Task: estimate the DFT-PBEsol result for WCo4Al5 (P4/mmm).
Answer: transverse elastic wave velocity in the polycrystal 3.103 km/s and Debye temperature ΘD from the average sound velocity 452.3 K

Task: estimate the PET-OMat-S (machine-learned potential) result for Cu2MnCl4 (I-4).
Answer: single-crystal elastic constant C44 11.66 GPa, Poisson's ratio from the Hill-averaged bulk and shear moduli 0.322, longitudinal wave velocity of the polycrystalline aggregate 3.083 km/s, transverse elastic wave velocity in the polycrystal 1.580 km/s and Debye temperature ΘD from the average sound velocity 185.6 K